| Compound | Space group | Method | Remark | Energy of formation [eV per atom] |
|---|---|---|---|---|
| Pb4SnSe5 | R-3m | DFT-PBEsol | - | -0.55 |
| NaLiCu2O4 | P-1 | MACE-MPA-0 (machine-learned potential) | - | -1.16 |
| AuSbP2O7 | C2 | MACE-MPA-0 (machine-learned potential) | - | -1.72 |
| Ge3Si | P-4m2 | RPBE | doubtful: it includes the strain energy of another functional's geometry | 0.02 |